Calculated properties

| Crystal | Method | Remark | Result |
|---|---|---|---|
| hexagonal MoSe2 (0001)/β-NaN3 (01-12) stack | r2SCAN+rVV10 | - | work of separation 0.250 J/m²; shortest distance across 3.28 Å; interface dipole 0.211 eV |
| trigonal NiTe2 (0001)/trirutile MgSb2O6 (001) stack | r2SCAN+rVV10 | this method failed a lab check: work of separation | work of separation 0.737 J/m² |
| Fm-3m RbBr(100) on Fm-3m CaO(100), fit 2 | r2SCAN+rVV10 | - | work of separation 0.275 J/m²; shortest distance across 3.13 Å; interface dipole -0.332 eV |
| cubic BeSe (110)/HfO2 (011) [Pbca] stack | r2SCAN+rVV10 | - | work of separation 1.59 J/m²; shortest distance across 1.54 Å; interface dipole 2.04 eV |